{"compound": "Ti4InGeN2", "space_group": "P-6m2", "method": "v2-sregTM", "calculated bandgap [eV]": 0.00}
{"compound": "In3Al2Ga2P2As5", "space_group": "Cm", "method": "HSE06", "calculated bandgap [eV]": 1.47}
{"compound": "Ni2CuSe6", "space_group": "C2/m", "system": "+2% axial strain along [010] at fixed cross-section", "method": "HSE12", "calculated bandgap [eV]": 0.00}
{"compound": "CuAgZnBr4", "space_group": "P1", "method": "PBEsol", "calculated bandgap [eV]": 1.18}
{"compound": "V2Rh3Pt", "space_group": "Cmmm", "system": "+4.5% shear, axes [010] and [001]", "method": "r²SCAN", "calculated bandgap [eV]": 0.00}
{"compound": "MnGeO3", "space_group": "C2/c", "system": "no spin", "method": "r²SCAN", "calculated bandgap [eV]": 0.00}
{"compound": "Ca3SnNb2O9", "space_group": "P-3m1", "method": "sX-LDA", "calculated bandgap [eV]": 0.00}
{"compound": "Hf2TiS2Se4", "space_group": "P3m1", "method": "HSE06+D3", "calculated bandgap [eV]": 0.52}
{"compound": "MgZn6Se5Te2", "space_group": "R3m", "system": "-1.6% (0001) biaxial strain", "method": "HSE06", "calculated bandgap [eV]": 1.19}
{"compound": "BaSrPdAg3Ga4", "space_group": "I212121", "system": "+4.5% axial strain along [001] at fixed cross-section", "method": "HSE06", "calculated bandgap [eV]": 0.00}
{"compound": "BaSr4Mg", "space_group": "Amm2", "method": "HSE06", "calculated bandgap [eV]": 0.00}
{"compound": "FeNi3S4", "space_group": "P-43m", "system": "+3% (001) biaxial strain, out-of-plane dimension fixed", "method": "LDA", "calculated bandgap [eV]": 0.00}